First-principles data

Task: estimate the GGA-PBEsol result for the (110) surface of Co3Pd in Pmmm (4.1 Å film).
Answer: specific surface energy 2.09 J/m²

Q: What does r²SCAN give for the FeLaSi (100) surface in P4/nmm, #129 (12.1 Å thick) (remark: doubtful)?
A: The specific surface energy is 1.46 J/m².

Task: estimate the MEAM (force field) result for the FeSi-type AlPt (001) surface (7.3 Å thick).
Answer: specific surface energy 1.26 J/m²

Task: estimate the WC result for the B2 MnV (110) surface (8.1 Å thick) (remark: doubtful: it includes the strain energy of another functional's geometry).
Answer: specific surface energy 3.43 J/m²